DFT results

compound; space group; case; method; remark; result; experimental value
PdPtTe2; P-3m1, no. 164; -1.2% uniaxial strain along [1-100]; GGA-PBE; -; "N(E) within ~0.2 eV of E_F 0.547 states/eV per atom; strain-induced change in total energy 0.590 meV atom⁻¹; axial stress under uniaxial loading (tensile positive) -0.682 GPa"; -
HfTaTi2Si4; Pmmm; -; vdW-DF-cx; -; N(E) within ~0.2 eV of E_F 0.563 states/eV per atom; -
TiVSi4; Amm2, no. 38; +3% uniaxial strain along [001]; GGA-PBEsol; -; N(E) within ~0.2 eV of E_F 0.541 states/eV per atom; -
HgSiN2; P-6m2, no. 187; -; r²SCAN+D3(BJ); -; "N(E) within ~0.2 eV of E_F 0.435 states/eV per atom; ⟨v_F⟩ 4.317 10⁵ m/s"; -
Ge2InSbTe5; P3m1, no. 156; +1.6% uniaxial strain along [1-100], other dimensions held; rVV10; -; "N(E) within ~0.2 eV of E_F 0.340 states/eV per atom; strain-induced change in total energy 1.463 meV atom⁻¹; axial stress under uniaxial loading (tensile positive) 0.923 GPa"; -
Zr2NbN3; P-3m1, no. 164; +1% biaxial strain in the (0001) plane; DFT-LDA; -; N(E) within ~0.2 eV of E_F 0.372 states/eV per atom; -
Co2GeSi; P4/mmm; -; GGA-PBEsol; -; "N(E) within ~0.2 eV of E_F 0.572 states/eV per atom; ⟨v_F⟩ 3.687 10⁵ m/s; spin polarization ratio near the Fermi energy -6.67 %; largest atomic spin magnetic moment 0.418 μB; ħω_p (directional average) 5.060 eV; Drude ħω_p (ab-plane component) 5.070 eV"; -
Fe3MnPt3Ni; P2/m, no. 10; -; GGA-PBEsol; -; "N(E) within ~0.2 eV of E_F 0.761 states/eV per atom; spin polarization ratio near the Fermi energy -28.20 %; largest atomic spin magnetic moment 3.322 μB"; -
RuTiCN; P63mc, no. 186; on the lattice of RuCrCN; AM05; -; N(E) within ~0.2 eV of E_F 0.451 states/eV per atom; -
antiperovskite Ti3TlC; -; on the lattice of Ti3AlC; GGA-PBEsol; -; "N(E) within ~0.2 eV of E_F 0.778 states/eV per atom; ħω_p (directional average) 2.752 eV; bulk resistivity × MFP, directional mean 15.28 10⁻¹⁶ Ω m²"; -
CsCl-type RuSi; -; on the lattice of RuAl; BLYP; doubtful; N(E) within ~0.2 eV of E_F 0.151 states/eV per atom; -
CsCl-type CoFe; -; -3% biaxial strain in the (001) plane, other dimensions held; GGA-PBE; -; "N(E) within ~0.2 eV of E_F 0.764 states/eV per atom; ⟨v_F⟩ 3.691 10⁵ m/s; spin polarization ratio near the Fermi energy -61.31 %; largest atomic spin magnetic moment 2.633 μB"; unstrained CoFe (Pm-3m): ordered moment = 2.9 μB (for Fe, ordered alloy, neutron diffraction and magnetometer)
B4N3Sb; Imm2, no. 44; -; DFT-LDA; -; N(E) within ~0.2 eV of E_F 0.300 states/eV per atom; -
Ti4VCN4; R3m; -; WC; -; N(E) within ~0.2 eV of E_F 0.464 states/eV per atom; -
Eu2HgCd; Fm-3m; -; GGA-PBEsol; doubtful; "N(E) within ~0.2 eV of E_F 1.103 states/eV per atom; spin polarization ratio near the Fermi energy 50.80 %"; -
CdHgAsCl; R3m; at 1 GPa; rSCAN; -; N(E) within ~0.2 eV of E_F 0.126 states/eV per atom; -
Ba2Sn2Se3Te3; P-6m2, no. 187; at 2 GPa; LAK; doubtful; N(E) within ~0.2 eV of E_F 0.419 states/eV per atom; -
AgInTe2; R3m, no. 160; -; r2SCAN meta-GGA; -; "N(E) within ~0.2 eV of E_F 0.429 states/eV per atom; ⟨v_F⟩ 6.197 10⁵ m/s"; -
LuCuSn; P63mc, no. 186; -1.6% biaxial strain in the (10-10) plane; r2SCAN meta-GGA; -; "N(E) within ~0.2 eV of E_F 0.132 states/eV per atom; strain-induced change in total energy 6.391 meV atom⁻¹; mean in-plane normal stress in the tension-positive convention -2.826 GPa"; -
Au2As2S3TeSe2; Cm, no. 8; -; GGA-PBE; -; N(E) within ~0.2 eV of E_F 0.372 states/eV per atom; -
IrPd2NiGe4; Pm, no. 6; -; GGA-PBEsol; -; N(E) within ~0.2 eV of E_F 0.281 states/eV per atom; -
VNbN2; P63/mmc, no. 194; -; AM05; -; N(E) within ~0.2 eV of E_F 0.302 states/eV per atom; -
Pt4Pd; R-3m, no. 166; -0.8% biaxial strain in the (0001) plane; rev-vdW-DF2; -; N(E) within ~0.2 eV of E_F 1.831 states/eV per atom; -
Ni3Ag3GaBi; Pmm2; -; GGA-PBEsol; -; N(E) within ~0.2 eV of E_F 0.554 states/eV per atom; -